tetragonal Sr₂CaCu [No. 99]
functional: DFT-r2SCAN
calculated band gap E_g: 0.00 eV

In2Ga3N2As3 [Imm2]
functional: DFT-r2SCAN
calculated band gap E_g: 0.00 eV